Computed values

[HSE06] monoclinic HfO2 [#14], N–N complex (N_O–N_O), on the O site with 3 Hf neighbours at a mean 2.08 Å and the O site with 3 Hf neighbours at a mean 2.08 Å, net spin 1 μB at charge +1 and 0 μB at charge 0 (remark: it has rearranged away from the named sites; one charge is never the lowest (negative U); the host also self-traps holes; from an extrapolated curve; such barriers missed their lab check, and real ones can be far lower): classical h⁺ capture barrier (CCD curve crossing, q_initial = 0) = 0.38 eV